## InAl5As4Bi2 (space group P3m1)
DFT (PBEsol) results
cell volume per atom: 26.4 Å3/atom